First-principles data

Calculations on triclinic ZnScGaTiO6 (space group P-1) with DFT-r2SCAN yield a static dielectric constant of 17.5. Calculations on tungstenite (WS2) (space group P63/mmc) with r2SCAN+rVV10 yield a static dielectric constant of 10.7. Calculations on palmierite-type Ba3V2O8 with DFT-r2SCAN yield a static dielectric constant of 19.4. Measurements on it find a static permittivity of 11 (ceramic, at microwave frequency). With DFT-r2SCAN, we obtain for monoclinic PbAl2O4 (space group Cm) a static dielectric constant of 28.7. Calculations on α-Sr3(PO4)2 (space group R-3m) with DFT-HSE06 yield a static dielectric constant of 18.7. With DFT-r2SCAN, we obtain for monoclinic Mg3Nb2O8 (space group C2/m) a static dielectric constant of 8.5. Calculations on orthorhombic Gd2TiO5 with DFT-HSE06 yield a static dielectric constant of 15.6. Calculations on triclinic PbBi6O4(PO4)4 (space group P-1) with DFT-HSE06 yield a static dielectric constant of 48.8. With PBE0, we obtain for orthorhombic Sr23HgZr4O32 (space group Amm2) a static dielectric constant of 13.7. Calculations on SnWO4 (space group P21/c) with DFT-r2SCAN yield a static dielectric constant of 29.7. With DFT-r2SCAN, we obtain for Ba2GaTaO6 (space group Fm-3m) a static dielectric constant of 28.3. Calculations on ilmenite-type NaNbO3 (space group R-3) with DFT-r2SCAN yield a static dielectric constant of 14.1. In the lab, NaNbO3 (Pbcm) shows a static permittivity of 600 (single crystal).